Calculated properties

With transition-state theory on HSE06-D3(BJ)//r²SCAN+rVV10, we obtain for the reaction Ru(tmm)(CO)3 → Ru(tmm)(CO)2* + CO (Ru(tmm)(CO)3 = tricarbonyl(trimethylenemethane)ruthenium) at a full inhibitor layer of 3-hexyne (bound by hexyne + H* → C6H11*; 2.8 per nm²), less one molecule per cell, on Cu₂O(100) with 5.6×10¹⁴ cm⁻² bridging OH (copper native oxide model) (in-plane cell area 1.43 nm², pressure of the gas 10 Pa) (remark: not checked against measurements; with estimated vibrations) a log₁₀ of the net reaction rate per surface site (s⁻¹) at 150 °C, side reactions ignored of -19.0, a log₁₀ of the net reaction rate per surface site (s⁻¹) at 250 °C, side reactions ignored of -15.7 and a log₁₀ of the net reaction rate per surface site (s⁻¹) at 350 °C, side reactions ignored of -13.5.

Calculations on antisite nitrogen on the gallium sublattice in GaN (charge +1, C3v symmetry, local vibrational mode: the 5th highest of 5, 2-fold degenerate, in a phonon gap) with r2SCAN (remark: its lab check passed, but had no case like this) yield a harmonic ¹⁴N → ¹⁵N isotope shift for the defect N atom of -2.1 1/cm.